DFT results

DFT-LDA predicts that Al4AsSb3 (space group No. 156) has a bulk modulus of 60 GPa.

MACE-MPA-0 (machine-learned potential) predicts that W2V3 (space group Fmmm) has a bulk modulus of 253 GPa.

GGA-PBEsol gives HgMgSe2 (space group No. 12) a bulk modulus of 27 GPa.

DFT-LDA gives HfZn3 (space group No. 221) a bulk modulus of 127 GPa.

GGA-PBEsol predicts that BaHf4O12Sr3 (space group No. 123) has a bulk modulus of 175 GPa.

revPBE0+SOC predicts that F6HfMg (space group No. 148) has a bulk modulus of 71 GPa.

r²SCAN gives BaMnSb (space group P4/nmm) (remark: not the ground state) a bulk modulus of 39 GPa.

r²SCAN gives ScSi2NbO8 (space group I-4m2) a bulk modulus of 232 GPa.